Computed values

Crystal  Space group  Theory  Remark  θD from elastic constants [K]
C1 S1 Zr4  P2/m  r2SCAN  -  403.8
Al1 P3 Sc2  C222  PET-OMAD-S (machine-learned potential)  -  252.1
ordered Mg0.25Zn0.5Hg0.25Te  I-4  PBEsol  -  183.5
Mg2 P4 Pb1 Si1  I-4  LDA  -  321.5
ordered InP0.75As0.25  P3m1  PBEsol  -  275.6
Ba1 Cd1  Pmma  PBEsol  -  153.2
Au1 La1 Si1  Cmcm  r2SCAN  -  267.7
Al1 Cr2 Fe1  F-43m  PBEsol  doubtful  588.0
ordered PbSnSe0.5Te0.25S1.25  Immm  PET-OMAD-S (machine-learned potential)  -  209.2
Hg3 Pb3 S5 Se1  Cm  PET-OMAD-S (machine-learned potential)  -  113.0
SrTeO4  C2/c  N12  -  378.9
Ag1 Au1 Sc1 Y1  P4mm  PBEsol  -  246.6
ordered Mg0.25Hg0.5Zn0.25Se  I-42m  PET-OMat-S (machine-learned potential)  -  186.6
BaSrCa2Sb2O  Imm2  HSE06  -  250.2
Cs2PdSe2  Pbam  MACE-MPA-0 (machine-learned potential)  -  149.9
Sc3Hf4Zr4  Immm  PBEsol  -  251.4